Simulation summary

Task: estimate the r²SCAN on HSE06 geometries result for a hydrogen interstitial defect in polar orthorhombic HfO2 (space group Pca21, orthorhombic) (charge state 0, total spin 1/2, approximate point group C1) (remark: this charge is never the stable one; the electron may be partly the host's own).
Answer: net spin on all the H atoms 0.27 electrons, net spin on all the Hf atoms 0.39 electrons and net spin on all the O atoms 0.33 electrons

Task: estimate the DD-PBE0 on HSE06 geometries result for interstitial H next to interstitial O in diamond cubic Si (space group Fd-3m) (charge 0, spin 1/2, about Cs symmetry) (remark: this charge is never the stable one; probably depends on the cell's size).
Answer: net spin on all the H atoms 0.06 electrons, net spin on all the O atoms 0.01 electrons and net spin on all the Si atoms 0.93 electrons

Task: estimate the DD-PBE0 on HSE06 geometries result for a hydrogen interstitial defect adjacent to a hydrogen interstitial defect in rutile TiO2 (space group P42/mnm, tetragonal) (charge state +1, total spin 1/2, approximate point group C1) (remark: this charge is never the stable one).
Answer: net spin on all the H atoms 0.00 electrons, net spin on all the O atoms 0.04 electrons and net spin on all the Ti atoms 0.96 electrons

Task: estimate the PBEsol on HSE06 geometries result for Si on N's site next to interstitial H in beta-Si3N4 (space group P63/m) (charge -1, spin 1/2, on the N site with 3 Si at a mean 1.74 Å, about C1 symmetry) (remark: this charge is never the stable one).
Answer: net spin on all the H atoms 0.20 electrons, net spin on all the N atoms 0.23 electrons and net spin on all the Si atoms 0.56 electrons

Q: What does DD-PBE0 on HSE06 geometries give for interstitial H next to interstitial H in MgO (space group Fm-3m) (charge -1, spin 1/2, about D2h symmetry) (remark: this charge is never the stable one)?
A: The net spin on all the H atoms is 0.67 electrons, the net spin on all the Mg atoms is 0.07 electrons and the net spin on all the O atoms is 0.26 electrons.

Q: What does DD-PBE0 on HSE06 geometries give for a hydrogen interstitial defect adjacent to a hydrogen interstitial defect in HfZrO4 (space group Pc, monoclinic) (polar o-phase, (001) planes stacked Hf/Zr/Hf/Zr, q = -1, spin state S = 1/2, local symmetry ~C1) (remark: this charge is never the stable one)?
A: The net spin on all the H atoms is 0.30 electrons, the net spin on all the Hf atoms is 0.04 electrons, the net spin on all the O atoms is 0.20 electrons and the net spin on all the Zr atoms is 0.46 electrons.

Q: What does HSE06 give for a hydrogen interstitial defect adjacent to a hydrogen interstitial defect in zircon-type HfSiO4 (charge state -1, total spin 1/2, approximate point group C2) (remark: this charge is never the stable one)?
A: The net spin on all the H atoms is 0.65 electrons, the net spin on all the Hf atoms is 0.02 electrons, the net spin on all the O atoms is 0.26 electrons and the net spin on all the Si atoms is 0.07 electrons.

Q: What does r²SCAN on HSE06 geometries give for a hydrogen interstitial defect adjacent to a magnesium substitutional on silicon in quartz (SiO2) (space group P3221, trigonal) (charge state 0, total spin 1/2, approximate point group C1)?
A: The net spin on all the H atoms is 0.00 electrons, the net spin on all the Mg atoms is -0.01 electrons, the net spin on all the O atoms is 1.01 electrons and the net spin on all the Si atoms is 0.00 electrons.

Q: What does r²SCAN on HSE06 geometries give for a hydrogen interstitial defect adjacent to a hydrogen interstitial defect in sinoite (Si2N2O) (charge state +1, total spin 1/2, approximate point group C1) (remark: this charge is never the stable one)?
A: The net spin on all the H atoms is 0.78 electrons, the net spin on all the N atoms is 0.14 electrons, the net spin on all the O atoms is 0.07 electrons and the net spin on all the Si atoms is 0.00 electrons.